{"compound": "Sr2IrInC", "space_group": "P4/mmm, #123", "method": "r²SCAN", "formation energy per atom [eV per atom]": -0.3}
{"compound": "RbLiTlBi", "space_group": "R3m, #160", "method": "r2SCAN+rVV10", "formation energy per atom [eV per atom]": -0.4}
{"compound": "Sr3Bi4", "space_group": "Cmcm, #63", "method": "r2SCAN+rVV10", "formation energy per atom [eV per atom]": -0.9}
{"compound": "Ti5Rh4Ga", "space_group": "P4/mmm, #123", "method": "r²SCAN", "formation energy per atom [eV per atom]": -0.7}
{"compound": "TiZn2Si", "space_group": "P4/mmm, #123", "method": "r²SCAN", "formation energy per atom [eV per atom]": -0.3}
{"compound": "CaB3O3(OH)5·H2O", "space_group": "P-1, #2", "method": "r2SCAN+rVV10", "formation energy per atom [eV per atom]": -1.9}
{"compound": "NaTcF5", "space_group": "C2/c, #15", "method": "r²SCAN", "formation energy per atom [eV per atom]": -2.6}
{"compound": "Sr3Ga8Al3", "space_group": "Immm, #71", "method": "r²SCAN", "formation energy per atom [eV per atom]": -0.4}
{"compound": "Ba2Au4InGa3", "space_group": "P-4m2, #115", "method": "r²SCAN", "formation energy per atom [eV per atom]": -0.6}
{"compound": "ytterbium(III) sulfide (Yb2S3)", "space_group": "Pnma, #62", "method": "r²SCAN", "formation energy per atom [eV per atom]": -2.0}
{"compound": "Rb4Tl2S5", "space_group": "P-1, #2", "method": "r2SCAN+rVV10", "formation energy per atom [eV per atom]": -1.0}
{"compound": "BaZnP2", "space_group": "I4/mmm, #139", "method": "r²SCAN", "formation energy per atom [eV per atom]": -0.7}
{"compound": "NaCa2VF8", "space_group": "Cmmm, #65", "method": "r2SCAN+U", "formation energy per atom [eV per atom]": -3.7}
{"compound": "Cs2Pd2Au", "space_group": "R-3m, #166", "method": "r2SCAN+rVV10", "formation energy per atom [eV per atom]": -0.1}
{"compound": "Ca4P", "space_group": "Pm-3m, #221", "method": "r2SCAN+rVV10", "formation energy per atom [eV per atom]": -0.6}
{"compound": "KRuH2Br8", "space_group": "C2/m", "method": "r2SCAN+rVV10", "formation energy per atom [eV per atom]": -0.6}
{"compound": "MnNiSb2", "space_group": "P-3m1, #164", "method": "r²SCAN", "formation energy per atom [eV per atom]": -0.2}
{"compound": "C9H15NO8", "space_group": "P21, #4", "method": "r2SCAN+rVV10", "formation energy per atom [eV per atom]": -0.6}
{"compound": "Rh2Ge", "space_group": "Fm-3m, #225", "method": "r²SCAN", "formation energy per atom [eV per atom]": -0.4}
{"compound": "La3Al2Sn4", "space_group": "C2/m, #12", "method": "r²SCAN", "formation energy per atom [eV per atom]": -0.6}
{"compound": "Na2MnNpS4", "space_group": "P2/m, #10", "method": "r²SCAN", "formation energy per atom [eV per atom]": -1.6}
{"compound": "Sc4Co3Sb4", "space_group": "Pm", "method": "r²SCAN", "formation energy per atom [eV per atom]": -0.7}
{"compound": "Fr2Ag2TiS4", "space_group": "P42/mcm, #132", "method": "r2SCAN+rVV10", "formation energy per atom [eV per atom]": -1.2}
{"compound": "CsCePdS3", "space_group": "P21/m, #11", "method": "r2SCAN+rVV10", "formation energy per atom [eV per atom]": -1.5}